Simulation summary

We ran r2SCAN meta-GGA on CaZnMo2O8 (I-4) (remark: doubtful: the cell and its end members may not have kept one structure) and found that its enthalpy of mixing ΔH_mix from the I41/a end members CaMoO4 and ZnMoO4 is 33.18 meV/atom.